DFT results

r2SCAN+rVV10 with HSE06 band edges run on AlF3(01−12) with a V(110) overlayer finished: Schottky barrier Φn = 3.22 eV
r2SCAN+rVV10 with HSE06 band edges run on R3m BaTiO3(11-20) contacted by P63/mmc Lu(10-10) (remark: this method failed a lab check: a barrier's change between two metals on one substrate) finished: Schottky barrier Φn = 0.24 eV, Schottky barrier Φp = 3.43 eV
r2SCAN with HSE06 band edges run on Zr5Si3 contact to Si(111) (remark: this method failed its lab check) finished: Schottky barrier Φn = 0.42 eV, Schottky barrier Φp = 0.70 eV
r2SCAN+rVV10 with HSE06 band edges run on Pm-3m Ti3AlN(110) on Pnma LaRhO3(001) (remark: this method failed a lab check: a barrier's change between two metals on one substrate) finished: Schottky barrier Φn = 1.15 eV, Schottky barrier Φp = 0.99 eV